reaction Ir(EtCp)(cod)* + O* → Ir(cyclo[C(CHCH3)CHCHCHCH])(cod)* + OH* on Ir(111) precovered with 5.0 O per nm², 1.61 nm² cell, cod: 1,5-cyclooctadiene; harmonic transition-state theory on optB88-vdW//rev-vdW-DF2 (remark: the same calculation in rev-vdW-DF2 missed its lab check on clean surfaces' barriers; may be too fast, as any rise to the separated fragments isn't counted); log10 k$_{fwd}$ (s⁻¹ per site, unit coverages) at 200 °C 4.0; log10 k$_{fwd}$ (s⁻¹ per site, unit coverages) at 300 °C 5.6; log10 k$_{fwd}$ (s⁻¹ per site, unit coverages) at 400 °C 6.8
reaction CN* → C* + N* on Si-terminated C54-TiSi2(111); harmonic transition-state theory on optB88-vdW//rev-vdW-DF2 (remark: the same calculation in rev-vdW-DF2 missed its lab check on barriers; the surface itself rearranges); log10 of the forward rate coefficient in s⁻¹ at 200 °C 3.2; log10 of the forward rate coefficient in s⁻¹ at 300 °C 5.0; log10 of the forward rate coefficient in s⁻¹ at 400 °C 6.2; base-10 logarithm of the per-site reverse rate constant in s⁻¹ at 300 °C and unit coverages -6.6
the reaction CHCHCHCHCHCH* → CHCHCHCHCHC* + H* on Rh(111); harmonic transition-state theory on RPBE//rev-vdW-DF2; log10 of the forward rate coefficient in s⁻¹ at 200 °C 9.5; log10 of the forward rate coefficient in s⁻¹ at 300 °C 10.2; log10 of the forward rate coefficient in s⁻¹ at 400 °C 10.7; base-10 logarithm of the per-site reverse rate constant in s⁻¹ at 300 °C and unit coverages 8.0
decomposition of adsorbed SiH$_{2}$N(C(CH$_{3}$)(NCH(CH$_{3}$)$_{2}$))(CH(CH$_{3}$)$_{2}$) to adsorbed N,N'-diisopropylacetamidinate and adsorbed SiH$_{2}$ on the silicon-terminated (111) surface of NiSi$_{2}$, iPr-amd: N,N'-diisopropylacetamidinate; harmonic transition-state theory on optB88-vdW//rev-vdW-DF2 (remark: the same calculation in rev-vdW-DF2 missed its lab check on barriers); log10 of the forward rate coefficient in s⁻¹ at 200 °C 6.2; log10 of the forward rate coefficient in s⁻¹ at 300 °C 7.6; log10 of the forward rate coefficient in s⁻¹ at 400 °C 8.5; base-10 logarithm of the per-site reverse rate constant in s⁻¹ at 300 °C and unit coverages 7.5